compound & system & method & remark & result \\
\hline
Si-doped monoclinic Hf$_{0.5}$Zr$_{0.5}$O$_{2}$ (P21/c) with 18.8% of cation sites substituted & no applied stress, one SQS realization with cell contents Hf$_{13}$Zr$_{13}$Si$_{6}$O$_{64}$ & PBEsol & not checked against measurements; the monoclinic phase is strongly distorted & calculated band gap (counting any defect levels) 3.7 eV \\
cadmium-doped Hf$_{0.5}$Zr$_{0.5}$O$_{2}$, monoclinic P21/c polymorph, 3.12% cation-site substitution, 1.56% of O sites vacant as compensation & no applied stress, one SQS realization with cell contents Zr$_{16}$Hf$_{15}$CdO$_{63}$ & HSE06 on r2SCAN+rVV10 geometries & not checked against measurements & calculated band gap (counting any defect levels) 5.1 eV \\
P42/nmc tetragonal ZrO$_{2}$, Nd on 6.25% of cation sites, compensating O vacancies on 1.56% of O sites & no applied stress, one SQS realization with cell contents Zr$_{30}$Nd$_{2}$O$_{63}$ & r2SCAN & not checked against measurements; 4f levels left out & calculated band gap (counting any defect levels) 4.4 eV \\
zinc blende AlN with Mg on 4.17% of the cation sites and Zr on 4.17% of the cation sites & stress-free, one quasi-random Al44Mg2Zr2N48 cell & r2SCAN+rVV10 & the same calculation in HSE06 missed its lab check & calculated band gap (counting any defect levels) 2.8 eV \\
P42/nmc tetragonal Hf$_{0.5}$Zr$_{0.5}$O$_{2}$, Mn on 6.25% of cation sites, compensating O vacancies on 3.12% of O sites & no applied stress, one SQS realization with cell contents Hf$_{15}$Zr$_{15}$Mn$_{2}$O$_{62}$ & HSE06 on r2SCAN+rVV10 geometries & not checked against measurements & calculated band gap (counting any defect levels) 4.1 eV \\
ZrO$_{2}$:Sn (Pca2₁, Sn on 6.25% of cation sites) & zero external stress, one special quasi-random Zr$_{30}$Sn$_{2}$O$_{64}$ cell, domain-wall-free switching with interchange of the spacer and polar layers & HSE06 on r2SCAN+rVV10 geometries & another path to the same state is lower & calculated band gap (at the transition state) 5.8 eV \\
polar orthorhombic (Pca2_1) ZrO$_{2}$, Gd on 6.25% of cation sites, Si on 3.12% of cation sites, compensating O vacancies on 1.56% of O sites & cell relaxed to zero stress, single Zr$_{29}$Gd$_{2}$SiO$_{63}$ SQS, all units switched together through Pbcm, oxygen penetrating the cation planes & HSE06 on r2SCAN+rVV10 geometries & 4f levels left out & calculated band gap (at the transition state) 5.0 eV \\
(100) 180° domain wall in orthorhombic Pca21 ZrO$_{2}$ & with the tetragonal pattern kept and the polar layers in register & r2SCAN+rVV10 & not checked against measurements & calculated band gap (of a single domain, on the supercell's k-mesh) 4.4 eV; calculated band gap (with the walls, on the supercell's k-mesh) 4.3 eV; valence band edge relative to a single domain's 0.02 eV; conduction band edge relative to a single domain's -0.05 eV \\
layered hexagonal GaN doped with 25 cat% Dy, held flat & no applied stress, one SQS realization with cell contents Ga$_{36}$Dy$_{12}$N$_{48}$ & HSE06 on r2SCAN+rVV10 geometries & this method missed its lab check; 4f levels left out & calculated band gap (counting any defect levels) 2.2 eV \\
rutile cell of 8 TiO$_{2}$ formula units in which germanium replaces 6 of the titanium atoms & one quasi-random cell, stress-free, space group Imm2 & HSE06 on r2SCAN+rVV10 geometries & not checked against measurements & calculated band gap 3.7 eV \\
orthorhombic HfO$_{2}$ (Pca21, No. 29) with 6.25% of its cations replaced by La, one (001) cation plane being filled before the adjacent one is started, and 1.56% of its O sites left vacant to balance the charge & uniform P → −P switching, O through the cation planes via Pbcm, unstressed Hf$_{30}$La$_{2}$O$_{63}$ cell & HSE06 on r2SCAN+rVV10 geometries & - & calculated band gap (at the transition state) 4.7 eV \\
thulium-doped Hf$_{0.5}$Zr$_{0.5}$O$_{2}$, monoclinic P21/c polymorph, 18.8% cation-site substitution, 4.69% of O sites vacant as compensation & no applied stress, one SQS realization with cell contents Hf$_{13}$Zr$_{13}$Tm$_{6}$O$_{61}$ & HSE06 & not checked against measurements; 4f levels left out & calculated band gap (counting any defect levels) 5.2 eV \\